First-principles data

Formula; System; Method; Remark; log10 of the equilibrium fractional coverage of the molecular (non-dissociated) precursor state at 250 °C, ignoring its reactions
Cu (100), bare; "tetrakis(dimethylamido)hafnium adsorbed on a full inhibitor layer of butanethiol (bound by BuSH → C4H9S* + ½ H2; 5.9 per nm²), less one molecule per cell,, 1.01 nm² surface unit cell, gas-phase pressure of 10 Pa"; transition-state theory on r2SCAN+rVV10; "not checked against measurements; the reference layer relaxed to a lower form; with estimated vibrations"; -9.6